Computed values

1. MgZn2S3 [Cmc21]: r2SCAN mean atoms-in-molecules (AIM) basin volume for Mg 6.3 Å^3, mean atoms-in-molecules (AIM) basin volume for Zn 13.2 Å^3, mean atoms-in-molecules (AIM) basin volume for S 30.3 Å^3
2. NiGeTe [Pmn21]: r2SCAN mean atoms-in-molecules (AIM) basin volume for Ni 13.3 Å^3, mean atoms-in-molecules (AIM) basin volume for Ge 18.5 Å^3, mean atoms-in-molecules (AIM) basin volume for Te 25.6 Å^3
3. BaGaO(BO3) [Pccn]: r2SCAN mean atoms-in-molecules (AIM) basin volume for Ba 24.7 Å^3, mean atoms-in-molecules (AIM) basin volume for Ga 9.0 Å^3, mean atoms-in-molecules (AIM) basin volume for B 1.8 Å^3, mean atoms-in-molecules (AIM) basin volume for O 17.6 Å^3
4. NiIrSe4 [C2/m]: r2SCAN+rVV10 mean atoms-in-molecules (AIM) basin volume for Ni 10.7 Å^3, mean atoms-in-molecules (AIM) basin volume for Ir 17.1 Å^3, mean atoms-in-molecules (AIM) basin volume for Se 21.7 Å^3